Computed values

Ag2W2O7 (P-1), Co substituting for Ag (site 1 of 2), 1 in 8 by PBEsol+U (remark: doubtful: the moment doesn't fit the electron count, so bands are partly filled on this k-mesh) => M_tot per cell 2.977 μ_B, max. atomic spin moment ms 2.667 μ_B
TiGaAl (I4_1/amd, no. 141), neutral antisite titanium on the aluminum sublattice, 24-atom cell, from the pure elements by DFT-PBEsol => E_form 0.68 eV
Cu2HgSnS2Se2 (P1, no. 1) by DFT-PBEsol => formation enthalpy -0.28 eV atom⁻¹
Ti2Rh6B(111) slab (Fm-3m, no. 225), 4.5 Å film by DFT-PBEsol => γ_surf 2.55 J/m²
IrAg2CuAl4(11-20) slab (P3m1, no. 156), 4.2 Å film by DFT-r2SCAN => average nearest-neighbor distance ⟨dNN⟩ 2.508 Å, separation of the film's two opposite outermost atomic planes 2.815 Å, minimum atomic pair distance r_min 2.401 Å
periclase (magnesium oxide) by PBE0 => theoretical largest gap near EF 7.244 eV, theoretical electronic gap between occupied and empty levels 7.244 eV; vs observed: band gap = 7.5 eV (rocksalt, direct)
Pd2GeO6, neutral vacancy on the oxygen sublattice (next to 3 Pd) in a sheet, 27-atom cell by DFT-PBEsol (remark: doubtful) => CBM depth below vacuum 6.84 eV
LuNi(010) slab (Pnma, no. 62), 6.0 Å film by r²SCAN+rVV10 => electronic density of states near the Fermi level (within about 0.2 eV) 0.537 states/eV per atom
Ba2VO4 (P2_1/c, no. 14), selenium dopant on an oxygen site (site 3 of 4), 1 in 16 by vdW-DF-cx (remark: doubtful: it includes the strain energy of another functional's geometry) => substitution energy 3.24 eV
NiCo2Se4(010) slab (C2/m, no. 12), 3.5 Å film by DFT-PBEsol => average nearest-neighbor distance ⟨dNN⟩ 2.236 Å, separation of the film's two opposite outermost atomic planes 2.448 Å, minimum atomic pair distance r_min 2.218 Å
Ir3Pt (P4/mmm), (110) surface, 7.7 Å film by DFT-r2SCAN => theoretical band gap 0.00 eV
CuSn2 (Pnma), (001) surface, 5.9 Å film by DFT-HSE06 => electronic density of states near the Fermi level (within about 0.2 eV) 0.407 states/eV per atom
Pb4CdS2Te3 (Cm) by DFT-PBEsol => theoretical band gap 0.34 eV
KLaSiSe4 (P21), neutral Se-on-Si antisite, 28-atom cell, from the pure elements by vdW-DF-cx (remark: doubtful: it includes the strain energy of another functional's geometry) => E_form 2.96 eV
cobalt antimonate (P-31m, no. 162) by PBEsol+SOC (remark: not the ground state; doubtful: the gap is so narrow that the bands may be inverted) => me* 0.35 m_0
KBaTa2O6 (Fm-3m, no. 225), neutral vacancy on the tantalum sublattice, 30-atom cell by r²SCAN+SOC => electronic density of states near the Fermi level (within about 0.4 eV) 0.472 states/eV per atom
AlBiS2 (C2/m, no. 12), lead dopant on an aluminum site, 1 in 8 by DFT-r2SCAN => lattice parameter along the a axis 6.173 Å, lattice constant b 3.578 Å, c lattice constant 8.522 Å, mean distance between the dopant and its 6 nearest neighbours 2.692 Å, ΔV/V (per-atom volumes) 3.497 %
Ti3Si5C8 (Pm, no. 6), nitrogen dopant on a carbon site (site 3 of 8), 1 in 16 by DFT-PBEsol => M_tot per cell 0.981 μ_B, max. atomic spin moment ms 0.103 μ_B
Ba4SrCaO6 (C2/m, no. 12) by WC (remark: doubtful: it includes the strain energy of another functional's geometry) => formation enthalpy -2.65 eV atom⁻¹
Hf3ZrSeTe7 (Cm, no. 8) by OFR2 => electronic density of states near the Fermi level (within about 0.4 eV) 0.239 states/eV per atom
La3GeSe2 (Immm), neutral Se interstitial, 30-atom cell by DFT-PBEsol => electronic density of states near the Fermi level (within about 0.4 eV) 0.411 states/eV per atom
IrPtGe2 (P21/m), (001) surface, 18.6 Å film by BEEF-vdW => vacuum work function 4.72 eV
Ca6ZnAl (I4/mmm, no. 139) by DFT-r2SCAN => electronic density of states near the Fermi level (within about 0.2 eV) 0.740 states/eV per atom
M-type gadolinium tantalate, niobium dopant on a gadolinium site, 1 in 4 by DFT-PBEsol => lattice parameter along the a axis 6.910 Å, lattice constant b 10.83 Å, c lattice constant 5.036 Å, mean distance between the dopant and its 8 nearest neighbours 2.256 Å, ΔV/V (per-atom volumes) -3.602 %